H-saturated Si(100)-(2×1) dimer surface, one H per dimer atom, reaction Si-H* + SiCl4 → Si-SiCl3* + HCl (ligand exchange on a hydrogen-ended surface), surface cell area 1.18 nm² by r2SCAN+rVV10 (remark: not checked against measurements) → activation barrier from the adsorbed state 2.02 eV, ETS relative to separated reactants 1.72 eV, backward barrier from the adsorbed products 1.43 eV, overall barrier height, largest energy difference between any state and a later, higher one, counting desorption 2.02 eV
silanol-terminated SiO2(101) in the α-cristobalite structure, αOH = 4.9 OH/nm² (single silanols only), reaction O-SiH(NMe2)2* + OH → O-Si(NMe2)2(OH)* + H (ligand's substitution by a radical; following O-H* + SiH(NMe2)3 → O-SiH(NMe2)2* + HNMe2; the grafted Si is bonded to one O of the surface), surface cell area 1.63 nm² by HSE06-D3(BJ)//r2SCAN+rVV10 (remark: not checked against measurements; a higher saddle may lie on the way; depends on whether the radical takes a hydrogen bond; the surface has already gained unpaired spins) → activation barrier from the adsorbed state -0.03 eV